First-principles data

compound, system, functional, remark, ¹⁷O isotropic hyperfine coupling constant [MHz], uniaxial hyperfine constant b of the oxygen-17 nucleus (A∥ = a + 2b) [MHz]
baddeleyite (zirconia), "N–La defect pair (N_{O}–La_{Zr}), charge -1, spin 1/2, on the O site with 4 Zr at a mean 2.21 Å, about C1 symmetry, nucleus: O with 2 Zr at 1.98 to 2.07 Å and 1 La at 2.24 Å, 4.49 Å from the atom with the most spin", r²SCAN on HSE06 geometries, this charge is never the stable one; in a test radical the isotropic part was over 25% off the all-electron value, -9.53, -3.61